First-principles data

When Bi_P substitutional defect at a 30° Shockley partial with In core in InP (space group F-43m) (Burgers vector 1/6⟨112⟩, line along ⟨110⟩, glide plane (111), core structure: glide set, with its core atoms paired along the line, one defect per 16.7 Å of line) is calculated with r²SCAN (remark: this method missed its lab check in Si), the dislocation binding energy for a Fermi level 0.56 eV above the valence band maximum, positive if attractive is 0.44 eV and the dislocation binding energy for a Fermi level 1.01 eV above the valence band maximum, positive if attractive is 0.43 eV.
When a complex of sulfur at the oxygen position and sulfur at the oxygen position (S<sub>O</sub>–S<sub>O</sub>) in low quartz (SiO<sub>2</sub>) (charge +1, spin 1/2, about C2 symmetry, nucleus: O with 2 Si at 1.60 to 1.62 Å, 3.08 Å from the atom with the most spin, mean of 2 alike) is calculated with DD-PBE0 on HSE06 geometries, the ¹⁷O isotropic hyperfine coupling constant is 1.17 MHz, the A<sub>dip</sub>(¹⁷O) (A∥ = A<sub>iso</sub> + 2A_dip) is -0.35 MHz, the quadrupolar coupling constant χ of oxygen-17 is -5.63 MHz and the Voronoi spin population of the atom is 0.001 electrons.
We ran PBEsol on HSE06 geometries on manganese at the silicon position (Mn<sub>Si</sub>) in sinoite (Si<sub>2</sub>N<sub>2</sub>O) (charge +1, spin 1, about C1 symmetry, nucleus: Si with 1 O at 1.61 Å and 3 N at 1.71 to 1.76 Å, 3.0 Å from the atom with the most spin, mean of 2 alike) (remark: the isotropic part lacks core polarization) and found that its ²⁹Si a<sub>iso</sub> is -9.14 MHz and its ²⁹Si anisotropic hyperfine parameter b (with A∥ = a + 2b) is -1.16 MHz.
We ran HSE06 on r2SCAN+rVV10 geometries on a polar o-phase (Pca21) Hf<sub>0.5</sub>Zr<sub>0.5</sub>O<sub>2</sub> (011) film with 8 layers of metal ions and vacuum on both sides (polar axis c, Hf and Zr in alternate planes, with 1 × (O added as a peroxide) on each face per 37 Å² cell, faces named by its polarization as cut) (remark: not checked against measurements; the film left that phase as it relaxed, and what it became depends on the search) and found that its surface excess energy per unit area relative to the parent crystal and gaseous O<sub>2</sub> at 0 K, averaged over both sides is 1.338 J/m^2, its formation energy relative to monoclinic P21/c bulk and gas-phase O<sub>2</sub> at 0 K is 457.8 meV per cation and its vacuum level offset ΔE<sub>vac</sub> (positive polar face minus negative polar face) is 0.01 eV.
When B on Si's site next to B on Si's site in 3C-SiC (space group F-43m) (3C polytype, charge -1, spin 1/2, about Cs symmetry, nucleus: B with 3 C at 1.65 to 1.66 Å, part of the defect, 2.48 Å from the atom with the most spin) is calculated with HSE06, the nuclear quadrupole coupling constant of ¹¹B is 3.82 MHz, the asymmetry parameter of the electric-field-gradient (EFG) tensor is 0.03, the Voronoi spin population of the atom is 0.054 electrons and the p-orbital spin population in the atom's PAW sphere is 0.015 electrons.
When an H atom (neighbours Zn at 1.64 Å (which has 2 O), Zn at 2.25 Å (4 O); nearest O at 2.83 and 2.85 Å) at an O vacancy holding one H (charge 0; as H on metal; the missing O was bonded to 4 Zn; nearest metals Zn at 1.9 Å, Zn at 2.0 Å, Zn at 2.1 Å, Zn at 2.4 Å and Zn at 3.6 Å) in a-GaZnO (Ga:Zn = 1:5) is calculated with r²SCAN (remark: a learned potential made the glass; this form is never the stable one in HSE06), the spin-up minus spin-down s-electron count in the atomic PAW sphere is 0.021 electrons.
We ran r2SCAN+rVV10 on SnSSe/PtSe<sub>2</sub> heterobilayer (top/bottom) in AbC/BaC stacking, upper layer S-Sn-Se bottom to top (stacking listed bottom to top, anions in uppercase, layers strained to a common in-plane lattice constant) (remark: not checked against measurements) and found that its VBM relative to the vacuum level above (at 0.34 of the way from Γ to K) is -5.704 eV, its fraction of the VBM probability density in layer 1 from the bottom is 89 %, its fraction of the VBM probability density in layer 2 from the bottom is 11 %, its conduction band edge at M with respect to the vacuum level above the slab is -5.030 eV, its CBM weight on layer 1 from the bottom is 5 % and its CBM weight on layer 2 from the bottom is 95 %.
We ran PBEsol ΔSCF on r2SCAN geometries on a complex of indium at the tin position and yttrium at the tin position (In<sub>Sn</sub>–Y<sub>Sn</sub>) in alpha-SnO (charge 0, atom: O with 3 Sn at 2.20 to 2.21 Å and 1 In at 2.34 Å, 2.3 Å from the defect) (remark: such values missed their lab check) and found that its O 1s binding energy shift with respect to the pristine bulk is -0.14 eV.
When the nearest metal to an H on metal at interstitial H (charge -1) in a-InGaO (In:Ga = 2:1) is calculated with HSE06 on r2SCAN geometries (remark: such values missed their lab check, which had only other elements; a learned potential made the glass; some sites include a lasting rearrangement of the glass; most sites probably have a lower form), the site-averaged magnitude of C_Q for ¹¹⁵In (21 sites with In in that position) is 256 MHz, the ¹¹⁵In nuclear quadrupole coupling constant C_Q (absolute value, minimum over 21 indium sites) is 92 MHz, the maximum magnitude of the ¹¹⁵In quadrupolar coupling constant C_Q over 21 In sites is 467 MHz, the SD (1σ) of abs(C_Q) for ¹¹⁵In over 21 In sites is 95 MHz, the mean abs(C_Q) of ¹¹⁵In over 4 sites coordinated by 4 O and 1 H is 233 MHz and the mean abs(C_Q) of ¹¹⁵In over 14 sites coordinated by 5 O and 1 H is 256 MHz.
We ran HSE06 on a complex of niobium at the hafnium position and silicon at the hafnium position (Nb<sub>Hf</sub>–Si<sub>Hf</sub>) in monoclinic HfO<sub>2</sub> (space group P2<sub>1</sub>/c) (charge -1, spin 1, about C1 symmetry, nucleus: Nb with 7 O at 2.10 to 2.31 Å, part of the defect and with the most spin) and found that its Voronoi spin population of the atom is 1.471 electrons, its site-projected net spin of s character (PAW sphere) is 0.010 electrons, its p-orbital spin population in the atom's PAW sphere is 0.013 electrons and its atomic d spin population ρ<sub>d</sub> (PAW sphere) is 1.394 electrons.
We ran r2SCAN on HSE06 geometries on a complex of aluminum at the gallium position and lithium at the gallium position (Al<sub>Ga</sub>–Li<sub>Ga</sub>) in α-GaN (q = -1, S = 1/2, approximately C1 symmetry) and found that its summed spin population Σρ(Al) is 0.00 electrons, its summed spin population Σρ(Ga) is -0.02 electrons, its summed spin population Σρ(Li) is 0.01 electrons and its summed spin population Σρ(N) is 1.01 electrons.
When one NH3 molecule in TiSi<sub>2</sub>O<sub>6</sub> with an amorphous structure (at one cell's bottleneck, in a ring of 3 Ti, 6 Si and 9 O atoms, centred 2.25 Å from the nearest atom of the undisturbed glass, closest contact H to O 1.79 Å, at the transition state) is calculated with r2SCAN+rVV10 (remark: a learned potential made the glass; bonds of the glass change; counted from a lower form of the glass; a lower path may be missing), the atoms-in-molecules (AIM) net molecular charge is 0.03 e, the bond length (maximum over the molecule's bonds) is 1.017 Å, the maximum host-atom displacement is 0.71 Å and the distortion energy of the glass matrix is 0.54 eV.